DFT results

Calculations on the elementary step CH3N(CH2)CH2* → CH3N(CH)CH2* + H* at the Al/Ir-terminated (110) surface of IrAl with rev-vdW-DF2 (remark: this method missed its lab check) yield an activation barrier from the adsorbed reactant of 0.96 eV.